Computed values

Compound & Space group & Case & Functional & Remark & Result \\
\hline
a-SiO$_{2}$ surface at a coverage of 4.1 OH/nm² & - & band of the umbrella of CH3 bonded to N (mixed with the antisymmetric deformation of CH3 bonded to N; 4 modes per cell) at the reacting site before the step O-H* + O-Hf(NEtMe)3* → (O)2Hf(NEtMe)2* + HNEtMe (earlier: Hf(NEtMe)4 binds at O-H and loses NEtMe as HNEtMe), simulation cell of 1.5 nm² & rev-vdW-DF2 & not checked against measurements; one small patch, and a learned potential made the glass & I$_{IR}$ per cell (E ⊥ surface) 8.4 km/mol \\
a-In–Ga–Zn–O with cation ratio In:Ga:Zn = 4:2:3 & - & In atom (bonded to 6 O; 3.53 Å from the defect) at interstitial H (charge -1; as a hydroxyl; nearest metals Ga at 2.4 Å, Zn at 2.5 Å, Ga at 2.8 Å, Ga at 2.9 Å and In at 3.0 Å) & LAK on r2SCAN geometries & such values missed their lab check, which had only other elements; a learned potential made the glass; it may ionize in a larger cell; metals trap two of the electrons, and in HSE06 such forms are almost never as stable as charge +1; includes a lasting rearrangement of the glass & ¹¹⁵In NMR quadrupolar coupling parameter C_Q -315 MHz \\
[BOF$_{2}$(OH)]2− in water & - & singlet tetrahedral complex & ωB97M-V/SMD//B3LYP-D4 with no outer waters & - & B–F Wiberg BO 0.58; Wiberg index of the boron–oxo bond 1.19; B–OH Wiberg bond index 0.73 \\
shorted thin-film capacitor of wurtzite-structured Al$_{0.75}$Sc$_{0.25}$N(0001) with C-terminated TaC(111) as top and bottom electrodes & - & 8 cation monolayers, zigzag-chain minority-cation order, rs-TaC epitaxially strained to the film, abrupt interfaces, single-domain state, values for the interface that P points toward & r2SCAN+rVV10 & not checked against measurements & number of contacts from film Al to electrode C, normalized by interface area 8.4 per nm²; minimum Al(film)–C(electrode) interatomic distance d$_{min}$ 2.04 angstrom; ⟨d⟩ of Al(film)–C(electrode) contacts 2.04 angstrom; number of contacts from film Sc to electrode C, normalized by interface area 2.8 per nm²; minimum Sc(film)–C(electrode) interatomic distance d$_{min}$ 2.19 angstrom; ⟨d⟩ of Sc(film)–C(electrode) contacts 2.19 angstrom \\
SiMe3(NEt2) adsorbed on hydroxylated anatase TiO2(001), with 4.7 terminal OH per nm² & - & associative (non-dissociative) adsorption at 0.78 nm⁻² & r2SCAN+rVV10 & the real surface's reconstruction is left out; at best metastable, as a reacted form is lower in r2SCAN+rVV10 & net atoms-in-molecules (Bader) charge on the adsorbate 0.07 e; adsorption-induced vacuum level shift -0.38 eV \\
gaseous SbHBr⁻ & - & singlet, anion of: bromohydridoantimony & ωB97X-D3(BJ) & - & stockholder (Hirshfeld) charge on Sb -0.48 e; stockholder (Hirshfeld) charge on H -0.12 e; stockholder (Hirshfeld) charge on Br -0.40 e \\
ion-pair production in the gas phase (e + CF$_{3}$CH=CHF → CF$_{3}$CHCH⁺ + F⁻ + e) & - & parent molecule: (E)-1,3,3,3-tetrafluoropropene & PBE0-D3(BJ)//ωB97X-D3(BJ) & not checked against measurements & 0 K thermochemical limit for the reaction 11.36 eV \\
gaseous TaCl4 & - & name: tantalum tetrachloride & r2SCAN-D4//ωB97X-D3(BJ) & not checked against measurements & vertical ionization energy 7.49 eV; adiabatic ionization energy 7.02 eV; vertical EA 1.47 eV \\
an isolated pair of neutral Ne and I atoms & - & lowest electronic state found, classical scattering by the repulsive part of the potential, by centre-of-mass energy & scalar-relativistic Hartree-Fock & not checked against measurements & momentum transfer cross-section σ$_{mt}$ at a collision energy of 100 eV 3.52 Å²; momentum transfer cross-section σ$_{mt}$ at a collision energy of 300 eV 2.15 Å²; momentum transfer cross-section σ$_{mt}$ at a collision energy of 1000 eV 1.05 Å²; momentum transfer cross-section σ$_{mt}$ at a collision energy of 3000 eV 0.490 Å² \\
gaseous CF3OCHF2 & - & name: difluoromethyl trifluoromethyl ether & B2GP-PLYP-D3(BJ)//ωB97X-D3(BJ) & - & vertical ionization energy 13.88 eV \\
the aqueous equilibrium [As(OH)3] + C4H6O6 ⇌ [As(C4H4O6)(OH)] + 2 H2O & - & ligand, in any protonation state: L-tartrate & ωB97M-V/SMD//B3LYP-D4 with 12 explicit outer waters plus a DLPNO-CCSD(T) correction found without them & not checked against measurements, and ωB97M-V/SMD's mean absolute error on binding constants is 1.8 log units; a structure keeps a stray imaginary mode & decadic logarithm of K$_{eq}$ at 25 °C 2.7 \\
rhombohedral YOF & R-3m & Sn on Y's site & G0W0 from r2SCAN + r2SCAN relaxation energies & the host's gap may be too narrow; not converged with the cell's size; not checked against measurements & transition level (+1/-1) above E$_{v}$ 4.02 eV \\